P substituting for Co at the Σ9 (221)[1-10] symmetric tilt grain boundary in fluorite CoSi2, areal solute density 1/1.27 nm⁻² by RPBE (remark: not checked against measurements) → solute binding energy at the most stable site relative to a substitutional site in bulk CoSi₂, negative if bound 0.00 eV
In-Ga-O in the amorphous phase (In:Ga at. ratio 3:1), In atom (bonded to 5 O at 2.03 to 2.24 Å), pristine, quenched model 2 by HSE06 on r2SCAN geometries (remark: such values missed their lab check, which had only other elements; a learned potential made the glass) → ¹¹⁵In nuclear quadrupole coupling constant (C_Q) 478 MHz
sapphire (Al₂O₃), interstitial ruthenium atom, total spin moment of 2 μB in the 0 charge state and 1 μB in the -1 charge state by r2SCAN (remark: the spin is unsure; a lower electronic state was found; one charge is never the lowest (negative U); one vibration describes it poorly; from an extrapolated curve; such barriers missed their lab check, and real ones can be far lower) → classical e⁻ capture barrier (CCD curve crossing, q_initial = 0) 0.72 eV, Marcus barrier for electron capture in charge state 0 0.20 eV, activation barrier for capture of a hole at charge -1, Marcus model 0.82 eV
gas-phase ligand-exchange reaction WF₆ + Al(C₂H₅)₃ → W(C₂H₅)F₅ + Al(C₂H₅)₂F by ωB97X-D3(BJ) → entropy of activation at 298 K and 1 bar (singlet pathway, from separated reactants) -179.7 J/(mol K), ZPVE term in the enthalpy barrier for the singlet channel with respect to infinitely separated reactants 7.5 kJ/mol
amorphous In-Zn oxide (In:Zn = 1:3), O atom (bonded to 1 In and 3 Zn; 3.45 Å from the defect) at interstitial H (charge -1; as H on metal; nearest metals Zn at 1.7 Å, Zn at 1.7 Å, Zn at 2.6 Å, In at 3.0 Å and Zn at 3.1 Å) by LAK on r2SCAN geometries (remark: such values missed their lab check; a learned potential made the glass; usually not the lowest form at this charge; includes a lasting rearrangement of the glass) → electric quadrupole coupling constant C_Q of the O-17 nucleus -2.07 MHz
surface reaction MoO₂(C₂H₅)Br_ads → MoO₂Br_ads + C₂H₅_ads over Mo(110) by optB88-vdW//rev-vdW-DF2 (remark: this method puts whole depositions too far uphill) → ΔEr (each adsorbed species calculated separately) -0.22 eV
bare, unpassivated (1̄11) surface of the monoclinic polymorph of HfO₂, S atom (in SH; bonded to H, and to Hf of the surface) of reacted H2S (split into SH (on Hf) and H (on O)), coverage = 0.76/nm2 by r2SCAN ΔSCF on r2SCAN+rVV10 geometries (remark: not checked against measurements; other products may be lower) → S 2p3/2 chemical shift referenced to the sulfur atom bonded to 2 H in the free H₂S molecule -3.43 eV, S 2p3/2 initial-state shift vs. S bound to 2 H in H₂S(g) -0.94 eV, electronic relaxation part of the sulfur 2p3/2 XPS shift, referenced to S attached to 2 H in H₂S vapour -2.49 eV
gas-phase reaction Si(NMe2)(OiPr)3 → Si(NMe2)(OiPr)2 + OiPr by r2SCAN-D4//PBE0-D3(BJ) (remark: not checked against measurements) → ΔH_diss(298 K) of the bond 485.3 kJ/mol
the gas-phase dissociative ionization e⁻ + SiCl2(SH) → SiCl(SH)⁺ + Cl + 2 e⁻ by r2SCAN-D4//ωB97X-D3(BJ) (remark: not checked against measurements) → minimum energy thermochemically required for the reaction at 0 K 11.92 eV
rhombohedral AlF₃, interstitial zinc atom by DD-RSH-CAM (remark: a further charge may be stable; a lower state may be missing; this method missed its lab check) → most positive stable charge 2 e, minimum stable charge state 0.00 e
wurtzite GaN (space group P63mc), F on N's site next to interstitial F, in its lowest form at each charge by DD-r2SCAN (remark: not checked against measurements) → lowest eigenvalue of the elastic dipole tensor in charge state +1, with the Fermi level at the VBM (positive for lattice expansion) 11.6 eV, elastic dipole tensor, middle principal component, q = +1, EF at VBM, positive if the defect expands the lattice 15.5 eV, largest principal elastic dipole component, q = +1, Fermi level referenced to and set at the VBM (positive sign for lattice dilation) 22.3 eV
SrSnO₃ with the perovskite structure, epitaxial (001) film, in-plane biaxial strain of +2%, orthorhombic Pnma, pseudocubic a ≤ b, monodomain, 0 K, strain held fixed by LDA (remark: not checked against measurements) → smallest principal static dielectric constant εs,min 16.0, intermediate principal value of the static permittivity tensor 16.2, largest principal static dielectric constant 19.2
the aqueous cleavage of the Si-H bond of Si(GeH3)F2-H (a cluster model of SiGe) by HF2⁻, 3 further explicit waters, etchant at 1 mol/L, associative path by ωB97M-V/SMD//B3LYP-D4 (remark: this method missed its lab check) → ΔE_elec of the reactant complex vs. separated reactants -26.4 kJ/mol, electronic energy of TS1 (Si–F bond formation) relative to the isolated reactants -33.2 kJ/mol, electronic energy of adduct IM1 with respect to the separated reactants -70.1 kJ/mol, electronic energy of the second transition state relative to the separated reactants (Si-F forms and H transfer) -41.9 kJ/mol, Eel(INT2, adduct) − Eel(separated reactants) -58.3 kJ/mol, electronic energy of the third transition state relative to the separated reactants (Si-H breaks and H transfer) -34.1 kJ/mol
a-SiO₂ with an OH site density of 4.1 sites/nm², reaction [C2H3O2]* + WF6 → F* + [C2H3O2]WF5 at a full inhibitor layer of acetic acid (bound by AcOH + OH* → C2H3O2* + H2O; 3.4 per nm²), less one molecule per cell,, 1.45 nm² periodic slab, gas held at 10 Pa by transition-state theory on rev-vdW-DF2//r2SCAN+rVV10 (remark: not checked against measurements; an unconfirmed saddle; one patch of a glass that a learned potential made; the slab has a lower form; with estimated vibrations) → decadic logarithm of the rate coefficient in s⁻¹ for reaction out of the adsorbed state at 400 °C 3.9
Cu₂O(100) with 5.6 bridging OH/nm² (model of native copper oxide), pentakis(dimethylamido)tantalum adsorbed, surface cell area 1.43 nm² by optB88-vdW//r2SCAN+rVV10 (remark: not checked against measurements) → non-dissociative adsorption energy (negative if bound) -1.22 eV
SbH(SiH₃)⁺ (rearranged) + H + 2e⁻ channel in the electron ionization of gas-phase SbH₂(SiH₃) by PBE0-D3(BJ)//ωB97X-D3(BJ) (remark: not checked against measurements) → minimum energy thermochemically required for the reaction at 0 K 10.80 eV